DFT results

| formula | space group | method | (∂P/∂T)_V at 300 K (MLIP) [MPa/K] |
|---|---|---|---|
| beta″-Al3Mg | - | PET-OMat | 4.51 |
| Al (aluminium) | #225 | PET-OMAD | 4.65 |